DFT results

## Ca-Zn compound Ca2Zn3 (space group No. 127), Cd_Ca defect, 1 in 12
DFT-PBEsol results
N(E) within ~0.4 eV of EF: 0.551 states/eV per atom

## Sc3IrGa3 (space group C2/m)
DFT-r2SCAN results
N(E) within ~0.4 eV of EF: 0.613 states/eV per atom

## tantalum niobium molybdenum carbide (Ta2Nb4MoC7) (space group No. 166), B_C defect (site 2 of 4), 14.3% B
DFT (LDA) results
N(E) within ~0.4 eV of EF: 0.398 states/eV per atom

## Mg-Zn-In compound Mg6ZnIn2 (space group No. 189), Al_Mg defect (12-fold site), 1 in 18
DFT-PBEsol results
N(E) within ~0.4 eV of EF: 0.379 states/eV per atom